Computed values

Compound, Case, Theory, Remark, Result
Cl on O's site in amorphous InGaZnO4, mean over sites, hybrid DFT (HSE06), a learned potential made the glass; not checked against measurements; a lower hop is often missed; one hop doesn't show how mobile it is, lowest single-jump migration energy of Cl (charge +1) 1.85 eV
chlorine interstitial (Cl_i) in a-In-Ga-Zn-O with In:Ga:Zn = 2:2:1, mean value over the sites, DFT (r2SCAN), a learned potential made the glass; not checked against measurements; a lower hop is often missed; one hop doesn't show how mobile it is, lowest single-jump migration energy of Cl (charge -1) 1.39 eV